DFT results

| Formula | Space group | Functional | First-shell C bond distance (max.) [Å] |
|---|---|---|---|
| orthorhombic LiC | Immm, no. 71 | DFT-PBEsol | 1.259 |